r2SCAN+rVV10 with HSE06 band edges predicts that Sr(10$\bar{1}$0) on CaMg$_2$Bi$_2$(0001), coincidence cell 2 (remark: this method failed a lab check: a barrier's change between two metals on one substrate) has an n-type SBH of 0.00666 eV.
r2SCAN+rVV10 gives a NiSb$_2$(101)/rhombohedral CuAlO$_2$(01$\bar{1}$2) stack (remark: this method failed a lab check: work of separation) an ideal work of separation of 0.562 J/m².
a dielectric-dependent hybrid with spin–orbit coupling gives β-Al1.25In0.25Ga0.5O3/β-AlIn0.5Ga0.5O3 on β-Al1.25In0.25Ga0.5O3(001) (remark: this method failed a lab check: barrier for holes) a barrier height for holes going from the first layer to the second layer of -0.339 eV.
r2SCAN+rVV10 with HSE06 band edges gives the Cu(001)/fluorite-type CdF$_2$(111) interface an n-type SBH of 0.412 eV.
r2SCAN+rVV10 gives a Nb$_3$Al$_2$C(100)/HfO$_2$(010) [Pbca] stack (remark: this method failed a lab check: work of separation) an ideal work of separation of 2.48 J/m².
r2SCAN+rVV10 with HSE06 band edges predicts that the KLaO$_2$(10$\bar{1}$4)/CaO(100) heterojunction has a barrier height for holes going from the film to the substrate of -0.145 eV and a barrier height for electrons going from the substrate to the film of -0.327 eV.
r2SCAN+rVV10 predicts that I41/amd Sn(101) on P63/mmc V2GaC(10-10), fit 3 has an ideal work of separation of 1.61 J/m², a shortest interatomic distance across the interface of 2.38 Å and a contact potential difference Φ(film) − Φ(substrate) of 0.0514 eV.
r2SCAN+rVV10 with HSE06 band edges gives I41/amd YSi2(103) on P212121 BaGeO3(001) (remark: this method failed a lab check: a barrier's change between two metals on one substrate) an n-type SBH of 0.890 eV and a p-type SBH of 4.61 eV.